Calculated properties

Task: estimate the PBEsol on HSE06 geometries result for manganese incorporated on the aluminum sublattice in sapphire (aluminum(III) oxide) (charge 0, spin 2, about C1 symmetry, nucleus: Mn with 6 O at 1.88 to 2.08 Å, part of the defect and with the most spin) (remark: transition-metal guests' couplings missed their lab check; the orbital term is left out, and may be large).
Answer: ⁵⁵Mn isotropic hyperfine coupling constant -125 MHz and axial hyperfine constant b(⁵⁵Mn) (A∥ = A_iso + 2b) -32.0 MHz

Task: estimate the r2SCAN result for an In atom (bonded to 5 O; to 6 O without the defect; 2.45 Å from the defect) at interstitial H (charge +1; as a hydroxyl; nearest metals In at 2.5 Å, Ga at 2.5 Å, Zn at 2.9 Å, In at 2.9 Å and In at 3.1 Å) in a-In–Ga–Zn–O with cation ratio In:Ga:Zn = 5:1:3 (remark: not checked against measurements; a learned potential made the glass; includes a lasting rearrangement of the glass; without the cell's charged background, about 0.2 eV higher per unit of positive charge; with the core hole its sign may differ).
Answer: initial-state In 1s core-level binding energy shift relative to the In average in the defect-free film 0.37 eV and In 1s binding energy shift in the initial-state approximation, relative to the same atom without the defect -0.08 eV

Q: What does r2SCAN give for indium incorporated on the aluminum sublattice in Ni2Al3 (P-3m1) (most stable of the symmetry-inequivalent sites, chemical-potential limits from the pure elements or the onset of spontaneous vacancies, other compounds neglected) (remark: not checked against measurements)?
A: The solution energy of In under Ni-rich conditions, relative to bulk In is -0.08 eV and the solution energy of In under Al-rich conditions, relative to bulk In is 0.99 eV.

Task: estimate the RPBE on r²SCAN geometries result for Sn-for-Ti substitution in amorphous Ti47N33O20 (mean value over the sites sampled) (remark: not checked against measurements; a learned potential made the glass; only 2 sites gave a value; sites were chosen for an easy hop of the host's atom).
Answer: binding energy with an adjacent titanium vacancy, positive when binding is favorable 0.13 eV and ΔQ relative to Ti self-diffusion (ΔE_m − E_b, vacancy mechanism, E_b > 0 for attraction) -0.54 eV

Q: What does r²SCAN+rVV10//rev-vdW-DF2 give for N2H4* → NH2NH* + H* on Ru(0001) precovered with 5.9 CH3/nm² (cell cross-section 1.02 nm^2) (remark: the same calculation in rev-vdW-DF2 missed its lab check on clean surfaces' barriers; any barrier to entering the layer is left out)?
A: The energy of the activated complex relative to the reactant in the gas phase is -0.56 eV.

Q: What does r2SCAN give for C on Si's site next to interstitial F in diamond cubic Si (Fd-3m) (net spin 0 μB at charge +1 and 1 μB at charge 0) (remark: one charge is never the lowest (negative U); from an extrapolated curve; such values missed their lab check)?
A: The E(q = 0, R_eq of q = +1) − E(q = 0, R_eq of q = 0) is 0.07 eV and the Huang–Rhys factor in charge state 0, starting from the geometry of charge state +1 is 3.2.

Q: What does HSE06 on r²SCAN geometries give for an O atom (bonded to 1 In, 1 Ga and 1 Zn; 2.74 Å from the defect) at an O vacancy (charge 0; the missing O was bonded to 2 In and 2 Zn; nearest metals Zn at 1.8 Å, In at 1.9 Å, Zn at 2.1 Å, In at 2.4 Å and Ga at 3.4 Å) in a-In–Ga–Zn–O with cation ratio In:Ga:Zn = 4:2:3 (remark: such values missed their lab check; a learned potential made the glass)?
A: The oxygen-17 quadrupolar coupling C_Q is 4.55 MHz.

Q: What does r²SCAN with half a core hole give for an O atom (neighbours Ga at 1.87 Å (which has 4 O), Zn at 2.03 Å (4 O), In at 2.06 Å (3 O), Zn at 2.17 Å (4 O); 3.27 Å from the defect) at an O vacancy (charge +2; the missing O was bonded to 2 In and 2 Zn; nearest metals In at 2.4 Å, In at 2.4 Å, Zn at 2.6 Å, Zn at 3.4 Å and Zn at 3.5 Å) in a-In–Ga–Zn–O with cation ratio In:Ga:Zn = 2:1:3 (broadening of 1 eV, energy axis shifted so the ZnO peak matches experiment) (remark: such values missed their lab check; a learned potential made the glass)?
A: The leading-edge position of the O K-edge XAS at σ_abs = 0.25 Mb is 530.84 eV, the E_centroid (O K-edge XAS, 528–548 eV) is 538.79 eV, the O K-edge XAS peak position (1st of 2 peaks) is 537.5 eV and the O K-edge absorption peak energy (2nd of 2 peaks) is 540.9 eV.

Task: estimate the RPBE result for diffusion of chlorine in bulk rhodium (remark: the same calculation in r2SCAN missed its lab check).
Answer: Q = E_f + E_m (E_f = 0 if no defect must form) 2.60 eV

Task: estimate the r²SCAN+rVV10 on r²SCAN geometries result for cleavage on the (001) plane of Ni2Si (dinickel silicide) (Pnma) (Co2Si-type, b < a < c, cleaved between atomic layers 0.63 Å apart, both faces Ni-terminated) (remark: not checked against measurements).
Answer: relaxed work of separation W_sep in the 1×1 surface cell (both surfaces combined) 5.12 J/m^2, unrelaxed work of separation (both surfaces combined) 5.39 J/m^2 and critical stress σ_c for rigid cleavage, estimated at the r²SCAN peak-stress opening 32.8 GPa

Task: estimate the ωB97X-D3(BJ) result for the homogeneous gas reaction in which ZrH2Cl2 and SiH4 swap ligands to yield ZrH3Cl and SiH3Cl.
Answer: Δ‡S at 298 K and 1 bar (singlet PES, referenced to separated reactants) -150.5 J/(mol K) and ZPE contribution to ΔH‡ relative to the separated reactants on the singlet surface 10.5 kJ/mol

Q: What does r2SCAN give for an O atom (bonded to 2 In and 1 Ga at 1.86 to 2.15 Å) in In-Ga-O in the amorphous phase (In:Ga at. ratio 2:1) (defect-free quenched configuration #5) (remark: such values missed their lab check; a learned potential made the glass)?
A: The oxygen-17 quadrupolar coupling C_Q is 5.35 MHz and the EFG asymmetry parameter η is 0.11.

Q: What does r²SCAN with HSE06 band edges give for a platinum interstitial in zinc blende boron monophosphide (remark: a lower state may be missing; a further charge may be stable)?
A: The lowest stable defect charge state is 0.00 e.

Q: What does r2SCAN give for substitutional carbon (C_O) with additional hydrogen near the a-Al2O3/a-In3GaZn2O8 heterointerface (2.3 Å from interface 1 on the amorphous In3GaZn2O8 side) (remark: one site in one model; the passivant doesn't stay bonded at the defect; its depth differs with its charge; this method missed its lab check)?
A: The length of the O-H bond, charge +7 is 0.971 Å, the harmonic O-H stretch wavenumber, charge state +7 is 3668 cm⁻¹, the anharmonically corrected O-H stretching frequency, q = +7 is 3491 cm⁻¹, the harmonic ν̃(O–D) for defect charge +7 is 2670 cm⁻¹ and the anharmonic O-deuterium stretching vibrational frequency in the +7 charge state is 2576 cm⁻¹.

Q: What does optB88-vdW//rev-vdW-DF2 give for the reaction Zr(CH3O)(MeCp)2(CH3)(g) + 2 SiH3CH3(g) → ZrSi2(s) + MeCpH(g) + cyclo[C(CH2)CHCHCHCH](g) + 3/2 C2H4(g) + HCHO(g) + 5 H2(g) (MeCpH: 1-methylcyclopentadiene) (remark: this method missed its lab check, putting depositions too far uphill)?
A: The electronic contribution to the reaction energy is 6.42 eV, the reaction Gibbs energy at 200 °C with all gaseous species at partial pressures of 1 bar is 1.79 eV, the reaction Gibbs energy at 300 °C with all gaseous species at partial pressures of 1 bar is 0.97 eV and the reaction Gibbs energy at 400 °C with all gaseous species at partial pressures of 1 bar is 0.15 eV.

Q: What does r2SCAN give for an In atom (bonded to 5 O at 2.01 to 2.21 Å) in a-In–Ga–Zn–O with cation ratio In:Ga:Zn = 3:1:1 (defect-free quenched configuration #6) (remark: such values missed their lab check, which had only other elements; a learned potential made the glass; the sign means little, as η is near 1)?
A: The ¹¹⁵In C_Q is 243 MHz and the EFG asymmetry parameter η is 0.97.

Q: What does transition-state theory with Eckart tunneling on PBE0-D3(BJ)//ωB97X-D3(BJ) give for the gas-phase ligand exchange Co(acac)2 + Si2H6 → CoH(acac) + CH3C(O)CHC(CH3)OSiH2SiH3 (acac: acetylacetonate) (remark: not checked against measurements)?
A: The log₁₀ of the rate coefficient in cm³ molecule⁻¹ s⁻¹ at 100 °C in the high-pressure limit is -29.8, the log₁₀ of the rate coefficient in cm³ molecule⁻¹ s⁻¹ at 200 °C in the high-pressure limit is -25.0, the log₁₀ of the rate coefficient in cm³ molecule⁻¹ s⁻¹ at 300 °C in the high-pressure limit is -22.1 and the log₁₀ of the rate coefficient in cm³ molecule⁻¹ s⁻¹ at 400 °C in the high-pressure limit is -20.6.

Task: estimate the HSE06 on r²SCAN geometries result for an O atom (bonded to 1 In and 2 Ga; 2.58 Å from the defect) at interstitial H (charge -1; as H on metal; nearest metals In at 1.8 Å, In at 2.1 Å, Ga at 2.7 Å, In at 3.2 Å and Ga at 3.4 Å) in In-Ga-O in the amorphous phase (In:Ga at. ratio 1:1) (remark: such values missed their lab check; a learned potential made the glass; usually not the lowest form at this charge; includes a lasting rearrangement of the glass).
Answer: oxygen-17 quadrupolar coupling C_Q 3.77 MHz

Q: What does DD-RSH-CAM give for silver incorporated on the yttrium sublattice in trigonal yttrium oxide fluoride (remark: the carriers may be the host's own; a charge may not be stable; a further charge may be stable)?
A: The most positive thermodynamically stable charge state is 2 e.

Task: estimate the HSE06 on r²SCAN geometries result for an O atom (bonded to 1 In and 2 Ga; to 1 In and 3 Ga without the defect; 2.04 Å from the defect) at interstitial H (charge -1; as a hydroxyl; nearest metals Ga at 2.4 Å, Ga at 2.6 Å, Ga at 2.7 Å, Ga at 2.7 Å and Ga at 2.8 Å) in In-Ga-O in the amorphous phase (In:Ga at. ratio 1:5) (remark: such values missed their lab check; a learned potential made the glass; metals trap two of the electrons, and in HSE06 such forms are almost never as stable as charge +1).
Answer: oxygen-17 quadrupolar coupling C_Q 4.03 MHz

Task: estimate the PBEsol on rescaled r²SCAN geometries result for the Mn-O pair (Mn on Al's site and interstitial O) in RuAl (Pm-3m) (CsCl type structure, 108-site supercell, 3.38 Å apart, sharing no host neighbours, O beside 2 Al and 2 Ru) (remark: not checked against measurements; the lone Mn would take another site where the host is poor in Ru).
Answer: binding energy of the complex (positive if association is favoured) -0.076 eV

Task: estimate the HSE06 at r²SCAN's lattice result for the nitrogen-tin pair (N_{O}–Sn_{Zn}) in wurtzite zinc monoxide (charge +1, Cs symmetry, local vibrational mode: the only one found about its light atoms, mainly a stretch of Sn-N) (remark: its lab check passed, but had no case like this).
Answer: ν_harm 744 cm⁻¹

Q: What does r²SCAN+rVV10 on rescaled rev-vdW-DF2 geometries give for Sc-for-Si substitution at one site 5.1 Å below the Si-terminated C49-TiSi2(021) surface (axis setting a < c < b) (remark: the same calculation in rev-vdW-DF2 missed its lab check on pure metals; the real surface would probably be partly covered by its own adatoms)?
A: The substitutional formation energy E_form (Sc supplied by solid scandium, Si removed to solid silicon) is 1.43 eV.

Q: What does r²SCAN+rVV10 give for the reaction Si-C + H2S → Si-SH + H-C of one molecule with one Si-C bond in a-SiC:H (42 at.% H, Si40C44H60) (one reaction site selected for a low transition state, bond length 1.9 Å, 4 C on the attacked Si, 4 Si on the leaving C, angles to that bond at C of 84°, 104° and 136°) (remark: barely checked against measurements; the glass is a bond-switching model; probably about 0.2 eV too low, to judge by coupled cluster on molecules)?
A: The E(TS) − E(free molecule) − E(empty glass) is 1.37 eV and the E_TS − E(lowest state of the molecule beside the bond) is 1.34 eV.

Task: estimate the r²SCAN with HSE06 band edges result for interstitial Ar in alpha-quartz GeO2 (P3121) (remark: the carriers may be the host's own; a lower state may be missing; the guest may have taken a host atom's site; a further charge may be stable).
Answer: most positive thermodynamically stable charge state 2 e

Task: estimate the ωB97X-D3(BJ) result for the reactant complex of the gas-phase protolysis ScCp3 + CH3OH → Sc(CH3O)Cp2 + CpH (singlet).
Answer: scissile Sc–C bond distance 2.45 Å, Mayer bond order of the Sc–C bond broken in the reaction 0.77, scissile H–O bond distance 1.00 Å, Mayer bond order of the H–O bond broken in the reaction 0.80, r(Sc–O) for the bond made in the reaction 2.20 Å and MBO of the Sc–O bond that forms in the reaction 0.39

Q: What does r²SCAN on HSE06 geometries give for the lithium-titanium pair (Li_{Al}–Ti_{Al}) in 2H-aluminium nitride (charge +1, spin 1, about C1 symmetry, nucleus: Li with 4 N at 1.91 to 2.28 Å, part of the defect, 2.16 Å from the atom with the most spin) (remark: the ground state is unsure)?
A: The a_iso(⁷Li) is -7.41 MHz, the lithium-7 axial hyperfine parameter (A∥ − a_iso)/2 is -1.51 MHz, the ⁷Li quadrupolar coupling constant C_Q is 0.34 MHz and the Voronoi atomic spin population ρ is 0.066 electrons.

Q: What does DD-PBE0 on HSE06 geometries give for the scandium-tantalum pair (Sc_{Hf}–Ta_{Hf}) in monoclinic hafnium(IV) oxide (P2_1/c) (charge -1, spin 1/2, about C1 symmetry, nucleus: Hf with 7 O at 2.01 to 2.27 Å, 4.01 Å from the atom with the most spin)?
A: The Voronoi atomic spin population ρ is 0.003 electrons.

Q: What does r²SCAN+rVV10//rev-vdW-DF2 give for SiHCl3* dissociation into SiHCl2* and Cl* on Si-terminated TaSi2(10-12) with 7.9 preadsorbed Br atoms per nm² (cell cross-section 1.53 nm^2) (remark: not checked against measurements; the surface itself rearranges; the layer rearranges into a lower form than its reference; the layer rearranges into a higher form than its reference, and a lower one may exist; the layer has a lower arrangement that the search missed; may include a further rebuilding of the surface)?
A: The surface reaction energy ΔE, each adsorbate in its own cell is 1.15 eV.

Task: estimate the PBEsol result for CoSi2 (cobalt disilicide) (Fm-3m) (fluorite, sheared on the (111) plane in the [11-2] direction, all other stresses relaxed to zero) (remark: the same calculation in r2SCAN missed its lab check; in r2SCAN an instability sets in before the peak).
Answer: ideal shear strength τ_max (first peak of true stress vs. strain) 21.0 GPa

Task: estimate the LAK ΔSCF on r²SCAN geometries result for a metal with a share of the trapped electrons at an O vacancy holding one H (charge -1; with two electrons trapped on metals) in amorphous Ga-Zn oxide (Ga:Zn = 1:5) (remark: not checked against measurements; a learned potential made the glass; some sites may ionize in a larger cell; some sites aren't minima in HSE06; most sites are probably less stable than at charge +1).
Answer: 1σ spread of the Zn 2p core-level binding-energy shift over 31 sites where that atom is Zn 0.33 eV

Q: What does harmonic transition-state theory on rev-vdW-DF2 give for Si2H6* dissociation into SiH3SiH2* and H* on Si-terminated Mo3Si(110) with 17.7 preadsorbed F atoms per nm² (cell cross-section 1.35 nm^2) (remark: this method missed its lab check on clean surfaces' barriers; the surface itself rearranges; the layer rearranges into a higher form than its reference, and a lower one may exist; an adsorbed state may be short-lived)?
A: The log₁₀(k_−1/s⁻¹), reverse step, per site with θ = 1 for each reacting adsorbate, T = 300 °C is 5.5.